## Al3V2O8 [P2_1]
hybrid DFT (HSE06) results
heat of formation: -2.93 eV per atom